Crystal  Space group  Method  Remark  Result
tetragonal Ni7Te3  I4/mmm, No. 139  r²SCAN+rVV10  the magnetic order is undecided  largest atomic magnetic moment 0.45 μB; μ_0M_s 0.19 T; magnitude of the spin polarisation P at the Fermi energy 33 %; energy by which FM order is favored over the best competing order 1 meV per magnetic atom
SrMn2F6  C2/m  r²SCAN+U  -  largest atomic magnetic moment 4.19 μB; μ_0M_s 0.00 T; energy by which FM order is favored over the best competing order -6.4 meV per magnetic atom
CsNi(CN)2  C2/m  r²SCAN  the magnetic order is undecided  largest atomic magnetic moment 0.88 μB; μ_0M_s 0.09 T; energy by which FM order is favored over the best competing order 0.0 meV per magnetic atom
rhombohedral Mn2Pd4GaSb  R-3m, No. 166  r²SCAN  -  largest atomic magnetic moment 4.13 μB; μ_0M_s 0.83 T; magnitude of the spin polarisation P at the Fermi energy 20 %; energy by which FM order is favored over the best competing order 34 meV per magnetic atom
hexagonal Li2Cr3NbO8  P6_3mc, No. 186  r²SCAN+U  -  largest atomic magnetic moment 2.39 μB; μ_0M_s 0.00 T; energy by which FM order is favored over the best competing order -19 meV per magnetic atom
tetragonal Li3NiO2F2  I4/mmm, No. 139  r²SCAN+U  the magnetic order is undecided  largest atomic magnetic moment 1.35 μB; μ_0M_s 0.18 T; magnitude of the spin polarisation P at the Fermi energy 99 %; energy by which FM order is favored over the best competing order 0.0 meV per magnetic atom
trigonal LiCo3O4  P-3m1, No. 164  r²SCAN+U  -  largest atomic magnetic moment 2.37 μB; μ_0M_s 0.00 T; energy by which FM order is favored over the best competing order -95 meV per magnetic atom
tetragonal GdCuF6  I4/m, No. 87  r²SCAN  -  largest atomic magnetic moment 6.80 μB; μ_0M_s 0.45 T; energy by which FM order is favored over the best competing order -15 meV per magnetic atom
orthorhombic La2Mn3P4  Ibam, No. 72  r²SCAN  -  largest atomic magnetic moment 3.58 μB; μ_0M_s 0.00 T; magnitude of the spin polarisation P at the Fermi energy 0.0 %; energy by which FM order is favored over the best competing order -292 meV per magnetic atom
RaLaMn2O6  P4/mmm  r²SCAN  -  largest atomic magnetic moment 3.00 μB; μ_0M_s 0.67 T; magnitude of the spin polarisation P at the Fermi energy 100 %; energy by which FM order is favored over the best competing order 23 meV per magnetic atom
Sr2HfReO6  P-62c  r²SCAN  -  largest atomic magnetic moment 1.02 μB; μ_0M_s 0.00 T
NdMnReO6  Pna21  r²SCAN+U  4f moments left out  largest atomic magnetic moment 3.97 μB; μ_0M_s 0.00 T; energy by which FM order is favored over the best competing order -24 meV per magnetic atom
tavorite-type LiFe(SO4)F  -  r²SCAN+U  -  largest atomic magnetic moment 3.45 μB; μ_0M_s 0.00 T; energy by which FM order is favored over the best competing order -12 meV per magnetic atom
tetragonal Sr2VWO6  I4/m, No. 87  r²SCAN+U  -  largest atomic magnetic moment 1.49 μB; μ_0M_s 0.00 T; energy by which FM order is favored over the best competing order -29 meV per magnetic atom
NaCa2Fe2O5  P1  r²SCAN+U  -  largest atomic magnetic moment 4.02 μB; μ_0M_s 0.00 T; energy by which FM order is favored over the best competing order -9.2 meV per magnetic atom
CaMnO2  I41/amd  r²SCAN+U  -  largest atomic magnetic moment 4.20 μB; μ_0M_s 0.00 T; energy by which FM order is favored over the best competing order -30 meV per magnetic atom